Simulation summary

ZrTiAs2 in P-6m2 | r2SCAN | wavelength of the dip in reflectivity 460 nm | minimum reflectance of the dip 42 %
Cu4Zn in C2/m, monoclinic | r2SCAN | calculated band gap 0.00 eV